DFT results

According to r²SCAN-L, Mn1 Pd6 Ta1 in P4/mmm, tetragonal (P = 5 GPa) has a density of electronic states g(E) within roughly 0.2 eV on either side of the Fermi level of 0.270 states/eV per atom, a degree of spin polarisation around E_F of 28.40 % and a largest on-site spin moment of 4.066 Bohr magnetons.

At the vdW-DF-cx level, Fe5Hg in Cmmm shows a density of electronic states g(E) within roughly 0.2 eV on either side of the Fermi level of 0.729 states/eV per atom, a degree of spin polarisation around E_F of -31.50 % and a largest on-site spin moment of 2.524 Bohr magnetons.

According to r2SCAN, Mo1 Pt1 Ta2 in P4/mmm, tetragonal has a density of electronic states g(E) within roughly 0.2 eV on either side of the Fermi level of 0.803 states/eV per atom and an average v_F of 4.183 10⁵ m/s.

According to HSE06, Ca1 Ge1 Hg1 in P63/mmc, hexagonal has a density of electronic states g(E) within roughly 0.2 eV on either side of the Fermi level of 0.073 states/eV per atom.